First-principles data

Within r2SCAN (VASP), P substituting for As at an extrinsic stacking fault (ESF) on (111) in gallium(III) arsenide [F-43m] (net charge 0 e) is found to have a relaxation volume (far from the fault) of -5.0 Å³. Within PBEsol ΔSCF on r2SCAN geometries, an O atom (bonded to 1 B at 1.49 Å, 3 Hf at 2.17 to 2.27 Å and 1 Zr at 2.65 Å; bonded to the added B; 2.6 Å into the orthorhombic Hf0.5Zr0.5O2 from the electrode's outer plane that the polarization points towards) at interstitial B (1.6 Å into the orthorhombic Hf0.5Zr0.5O2 from the electrode's outer plane that the polarization points towards) in a stack of orthorhombic Hf0.5Zr0.5O2 capacitor with TiN(111) electrodes and an excess of 5.6 oxygen atoms per nm² (remark: atoms' shifts narrowly missed their lab check; one small model of the interface; the oxide has a head-to-head domain wall; includes a wider rearrangement of the stack; atoms move off their sites; a final state screened by an electron from the metal, up to 1 eV under the poorly screened one; the oxide's binding energies are probably too high) is found to have a core-level O 1s binding energy (from the Fermi level, calibrated to one measured line) of 532.21 eV. Sb_Sc in ordered Sc0.125Al0.875N [Cm] (alloy with ordered site occupancies) was studied in r2SCAN with HSE06 band edges (remark: a charge may not be stable; the host's gap may be too narrow), where its transition level above valence band (+2/+1) equals 3.42 eV, its transition level below conduction band (+2/+1) equals 1.92 eV, its transition level above valence band (+1/0) equals 3.56 eV, its transition level below conduction band (+1/0) equals 1.78 eV, its transition level above valence band (-1/-2) equals 5.16 eV and its transition level below conduction band (-1/-2) equals 0.18 eV. A full inhibitor layer of pyrrole (bound by pyrrole + OH* → C4H4N* + H2O) on amorphous HfO2 with 6.7 OH/nm² (surface cell area 1.19 nm², 3.3 molecules nm⁻²) was studied in r2SCAN+rVV10 (remark: this method missed its lab check on layers' densities and losses; one patch of a glass that a learned potential made; the full layer is unfavourable at 200 °C and 100 Pa), where its mean reaction energy per molecule equals 0.45 eV and its reaction energy of putting back the most weakly held molecule equals 0.48 eV. gaseous ScCl2(NHMe) (name: dichloro(methylamido)scandium) was studied in B2GP-PLYP-D3(BJ)//ωB97X-D3(BJ) (remark: not checked against measurements), where its vertical ionization energy equals 9.44 eV, its adiabatic ionization energy equals 8.72 eV, its vertical electron affinity equals 0.78 eV, its adiabatic electron affinity equals 0.99 eV and its anion vertical detachment energy equals 1.18 eV. The reaction MoCl5 → MoCl4* + Cl* at a full inhibitor layer of aniline (bound by aniline → C6H6N* + H*; 1.4 per nm²), less one molecule per cell, on dried amorphous SiO2, with strained, exposed Si and 1.4 free OH per nm² (1.45 nm² cell) was studied in rev-vdW-DF2//r2SCAN+rVV10 (remark: not checked against measurements; one patch of a glass that a learned potential made; the slab has a lower form), where its reaction energy (from the separated reactants to the adsorbed products) equals -1.75 eV. [In(C3H2O4)(OH)(H2O)3] dissolved in water (octahedral, singlet, ligand bound by 2 carboxyl O; ligand, in any protonation state: malonate) was studied in B3LYP-D4/C-PCM with no outer waters, where its O-H bond length of the most positive H equals 0.973 Å, its zero-point energy equals 366.4 kJ/mol and its coordination number of In equals 6. H on O's site in monoclinic ZrO2 [P21/c] (on the 4e site with 3 Zr + 1 O neighbours at a mean 2.21 Å, in the growth that favours it most, with chemical potentials relative to the elements of -0.71 eV for H and -5.38 eV for O) was studied in r2SCAN with HSE06 band edges (remark: not checked against measurements), where its formation energy with Fermi level at valence band top (charge +1) equals -3.60 eV, its formation energy with Fermi level at valence band top (charge -1) equals 6.13 eV and its formation energy with Fermi level in mid gap equals -0.99 eV. The reaction H* + H* → H2(g) (recombinative desorption) at neighbouring atoms of two dimers in one row (Si-H and Si-H) on otherwise clean Si(001)-2×1, with one P atom just under the site (2.36 nm² cell) was studied in RPBE//r2SCAN+rVV10 (remark: r2SCAN+rVV10 missed its lab check on barriers; a bare dimer is flat rather than buckled in some state; its electronic state is in doubt), where its activation barrier equals 2.40 eV and its reverse barrier (from the adsorbed products) equals 0.18 eV. TiO2 (anatase) (101) surface, clean before treatment, with O loss of 5.2 atoms/nm² compensated by 2 Cl per lost O (periodic surface cell, 1.16 nm² in area) was studied in r2SCAN+rVV10 (remark: from a provisional projection), where its mean Cl-Ti ICOHP (added Cl bonded to 1 Ti) equals -4.74 eV and its mean Cl-Ti bond order ICOBI (added Cl bonded to 1 Ti) equals 1.04. Within r2SCAN+rVV10//rev-vdW-DF2, the reaction Co(C2H5)Cl* + H* → CoCl* + C2H6* on the Co(0001) surface (remark: the same calculation in rev-vdW-DF2 missed its lab check; the saddle is only one stage's, and another may be higher; DFT didn't follow the whole path) is found to have an activation barrier from the separately adsorbed reactants of 0.95 eV. Within harmonic transition-state theory on RPBE//rev-vdW-DF2, the reaction CH3N* → CH3* + N* on Si-terminated hexagonal MoSi2(10-11) is found to have a log10 of the forward rate constant in s⁻¹ (200 °C) of -7.4, a log10 of the forward rate constant in s⁻¹ (300 °C) of -3.6, a log10 of the forward rate constant in s⁻¹ (400 °C) of -1.0 and a log10 of the backward rate constant in s⁻¹ (300 °C, per site at unit coverages) of -4.4. Within ωB97M-V//ωB97X-D3(BJ), gaseous Ru(CO)4(PMe3) (name: tetracarbonyl(trimethylphosphine)ruthenium) (remark: not checked against measurements) is found to have a vertical ionization energy of 7.58 eV and an adiabatic ionization energy of 6.57 eV. A Zr atom (bonded to 7 O at 2.06 to 2.39 Å and 1 H at 2.15 Å; bonded to the added H; 6.1 Å into the orthorhombic Hf0.5Zr0.5O2 from the interface) at interstitial H (charge -1; 4.1 Å into the orthorhombic Hf0.5Zr0.5O2 from the interface) in a stack of layer of (100)-oriented o-Hf0.5Zr0.5O2 with an amorphous SiO2 underlayer was studied in PBEsol ΔSCF on HSE06 geometries (remark: atoms' shifts narrowly missed their lab check; one small model of the interface; the alloy is an ordered stand-in), where its core-level Zr 3d binding-energy shift (relative to the mean line inside the orthorhombic Hf0.5Zr0.5O2 without the defect) equals -0.15 eV, its initial-state part of the Zr 3d shift (relative to the mean line inside the orthorhombic Hf0.5Zr0.5O2 without the defect) equals 0.00 eV and its final-state (screening) part of the Zr 3d shift (relative to the mean line inside the orthorhombic Hf0.5Zr0.5O2 without the defect) equals -0.15 eV. Within a collision-limit estimate on r2SCAN-D4//PBE0-D3(BJ), the gas-phase reaction InBr3(thf) → InBr3 + THF (thf: tetrahydrofuran) (remark: not checked against measurements) is found to have a log10 of an upper bound on the high-pressure rate constant in s⁻¹ (200 °C) of 7.0, a log10 of an upper bound on the high-pressure rate constant in s⁻¹ (300 °C) of 9.0 and a log10 of an upper bound on the high-pressure rate constant in s⁻¹ (400 °C) of 10.3. The extrinsic stacking fault on (111) in GaSb [F-43m] was studied in PBEsol on r2SCAN geometries, where its step in an electron's potential energy across the fault (going towards the cation face) equals -0.017 eV. Within HSE, Zn_i in ordered Ge0.25Si0.75 [P-4m2] (alloy with ordered site occupancies) (remark: a lower state may be missing; this method missed its lab check on levels) is found to have a zero phonon line (hole capture at charge 0) of 0.51 eV, a relaxation energy (hole capture at charge 0) of 0.02 eV, an emission peak if radiative (hole capture at charge 0) of 0.49 eV and an emission width at 300 K (hole capture at charge 0) of 0.08 eV. Al2Y [Fd-3m] (geometry optimized at the r²SCAN level) was studied in r2SCAN + spin-orbit coupling + Boltzmann transport with a constant mean free path (remark: the same calculation in r2SCAN missed its lab check), where its apparent carrier density from the size of the mean Hall coefficient at 295 K equals 2.82 ×10²² cm⁻³ and its Hall mobility at 295 K per nm of mean free path equals 1.27 cm²/(V s). one Ga atom on free-standing monolayer 1H-MoSe2 with two neighbouring empty Se columns was studied in rev-vdW-DF2 on r2SCAN+rVV10 geometries (remark: not checked against measurements; leaving the opening costs more), where its barrier to pass through the sheet from where it lands equals 0.15 eV. Within RPBE on rescaled r2SCAN geometries, a free-standing (100) slab, 0.77 nm thick, of iridium [Fm-3m] (4 atomic layers thick, top surface covered by an ordered hydrogen overlayer at 6.7 atoms nm⁻², T = 300 K, current ∥ [011]) (remark: not checked against measurements) is found to have a ballistic conductance per width (Fermi level shifted by -0.2 eV) of 17.2 G₀/nm, a ballistic conductance per width (Fermi level shifted by -0.1 eV) of 18.1 G₀/nm, a ballistic conductance per width (Fermi level shifted by +0.1 eV) of 14.9 G₀/nm and a ballistic conductance per width (Fermi level shifted by +0.2 eV) of 13.8 G₀/nm. Within rev-vdW-DF2, h-BN (monolayer, free-standing), defect: Bi_B (remark: the conduction band edge is a weakly bound state; such values missed their lab check) is found to have a transition level below conduction band (0/-1) of -0.01 eV. Within r²SCAN, W at the symmetric [1-100] tilt grain boundary with (11-24) boundary plane in hcp Ru (solute at the most compressed Ru site of the GB, 1 atom per 0.65 nm²) (remark: this method missed its lab check) is found to have a segregation energy from a substitutional site in bulk Ru (negative if bound) of -0.03 eV. Interstitial Co in α-Al2O3 [R-3c] (charge +3, atom: Co with 6 O at 1.88 Å and 2 Al at 2.26 Å, part of the defect) was studied in PBEsol ΔSCF on r2SCAN geometries (remark: such values missed their lab check, which had only other elements; less sure, as charge may have moved towards the hole), where its core-level Co 2p binding-energy shift (relative to Co on Al's site at charge 0) equals 1.74 eV. the clean Ni(111) surface after uptake of 19.2 H atoms/nm² (periodic surface cell, 0.62 nm² in area) was studied in rev-vdW-DF2//r2SCAN+rVV10 (remark: its electronic state is in doubt; r2SCAN+rVV10 missed its lab check on level shifts), where its work function equals 5.24 eV and its change in work function from the unmodified surface equals -0.11 eV.